## bare Rh(111), ordered monolayer of the sulfonic acid C4H10O3S (R-SO3H → RSO3* + ½ H2, R = butyl)
BEEF-vdW on rev-vdW-DF2 geometries results
remark: this kind of calculation missed its lab check
grafting density giving the lowest per-molecule energy (of 3.22, 4.02 and 4.6): 4.02 molecules/nm²

## pristine (100) facet of Cu, ordered monolayer of the alkyne C12H5F17 (R-C≡CH → RCC* + ½ H2, R = 1H,1H,2H,2H-perfluorodecyl)
BEEF-vdW on rev-vdW-DF2 geometries results
remark: this kind of calculation missed its lab check
grafting density giving the lowest per-molecule energy (of 2.25, 2.63 and 3.16): 2.63 molecules/nm²

## pristine TiC(100), ordered monolayer of the carboxylic acid C7H6O2 (R-COOH → RCOO* + ½ H2, R = phenyl)
rev-vdW-DF2 results
remark: this kind of calculation missed its lab check
grafting density giving the lowest per-molecule energy (of 3.06, 3.57 and 4.29): 4.29 molecules/nm²

## pristine RuAl(110), ordered monolayer of the alcohol C18H38O (R-OH → RO* + ½ H2, R = octadecyl)
BEEF-vdW on rev-vdW-DF2 geometries results
remark: this kind of calculation missed its lab check; r2SCAN+rVV10's magnetism here may be an artefact
grafting density giving the lowest per-molecule energy (of 3.19, 3.99 and 5.32): 3.99 molecules/nm²

## adsorbate-free wurtzite-structure ZnO(10-10), ordered monolayer of the phosphonic acid C11H25O4P (R-PO(OH)2 → RPO3H* + H*, R = 11-hydroxyundecyl, H* on a surface anion)
r2SCAN+rVV10 on rev-vdW-DF2 geometries results
remark: this kind of calculation missed its lab check; at one density or more, a proton has passed between the heads, so the equation gives their average form; at one density or more, protons moved, so the layer isn't quite the equation's product
grafting density giving the lowest per-molecule energy (of 2.39, 2.98 and 3.98): 2.39 molecules/nm²

## bare Ru(0001), ordered monolayer of the carboxylic acid C8H8O2 (R-COOH → RCOO* + ½ H2, R = benzyl)
optB88-vdW on rev-vdW-DF2 geometries results
remark: this kind of calculation missed its lab check
grafting density giving the lowest per-molecule energy (of 3.17, 3.97 and 4.54): 3.97 molecules/nm²

## pristine (110) facet of Ta, ordered monolayer of the thiol C11H24S (R-SH → RS* + ½ H2, R = undecyl)
r2SCAN+rVV10 on rev-vdW-DF2 geometries results
remark: this kind of calculation missed its lab check
grafting density giving the lowest per-molecule energy (of 3.72, 4.35 and 5.21): 3.72 molecules/nm²

## bare Ag(111), ordered monolayer of the alcohol C10H5F17O (R-OH → RO* + ½ H2, R = 1H,1H,2H,2H-perfluorodecyl)
rev-vdW-DF2 results
remark: this kind of calculation missed its lab check
grafting density giving the lowest per-molecule energy (of 2.32, 2.78 and 3.47): 2.78 molecules/nm²

## pristine NiAl(110), ordered monolayer of the carboxylic acid C7HF5O2 (R-COOH → RCOO* + ½ H2, R = pentafluorophenyl)
BEEF-vdW on rev-vdW-DF2 geometries results
remark: this kind of calculation missed its lab check
grafting density giving the lowest per-molecule energy (of 2.89, 3.46 and 4.33): 3.46 molecules/nm²

## bare rutile SnO2(110), ordered monolayer of the amine C8H19N (R-NH2 → RNH2*, R = octyl)
optB88-vdW on rev-vdW-DF2 geometries results
remark: this kind of calculation missed its lab check; sensitive to the slab's thickness; at one density or more, not every molecule is bonded to the surface
grafting density giving the lowest per-molecule energy (of 2.33, 3.11 and 4.66): 2.33 molecules/nm²

## bare Al(111), ordered monolayer of the sulfonic acid C4H10O3S (R-SO3H → RSO3* + ½ H2, R = butyl)
optB88-vdW on rev-vdW-DF2 geometries results
remark: this kind of calculation missed its lab check
grafting density giving the lowest per-molecule energy (of 3.63, 4.15 and 4.84): 4.15 molecules/nm²

## bare β-Ga2O3(010), ordered monolayer of the thiol C10H5F17S (R-SH → RS* + H*, R = 1H,1H,2H,2H-perfluorodecyl, H* on a surface anion)
rev-vdW-DF2 results
remark: this kind of calculation missed its lab check
packing density with the lower energy per molecule (1.46 vs. 2.91): 1.46 molecules/nm²